Computed values

r2SCAN predicts that orthorhombic CoBe₂Al₄ in No. 63 has an E_f of -0.15 eV per atom.

r2SCAN+rVV10 gives rhombohedral ordered NaSn₀.₅Ge₀.₅I₁.₅Br₁.₅ (02-21) in No. 146 (remark: perhaps lowered by a distortion) a surface energy of 0.19 J m-2.

r2SCAN predicts that alpha-aluminum trifluoride in No. 167 (remark: without LO-TO splitting) has a highest-frequency Γ mode without LO–TO splitting of 700 1/cm.

an optimally tuned hybrid (PBE-based, with a spin-orbit correction) gives trigonal Al₂RhTa₃O₆F₁₂ in No. 147 a computed direct–fundamental bandgap difference (optimally tuned hybrid functional) of 0.00 eV.